DFT (PBEsol) run on GeHf3O8 (C2) finished: electron band mass = 0.71 m_0
DFT (PBE) run on HfZrTiN3 (P3m1), (0001) biaxial strain, ε = -1.5% finished: a = 3.121 Å, lattice parameter c = 7.809 Å, ρ = 9.066 g cm⁻³, avg. NN distance r_NN = 2.199 Å, min. Zr–1NN distance = 2.263 Å, longest center-to-vertex distance in the Zr coordination polyhedron = 2.295 Å
DFT (PBE) run on ordered SnTe0.75Se0.25, freestanding sheet finished: calculated bandgap energy = 0.76 eV
r2SCAN meta-GGA run on Sr2TiRuO6 (P4/mmm) (remark: doubtful: it includes the strain energy of another functional's geometry) finished: ΔE_f = -2.77 eV per atom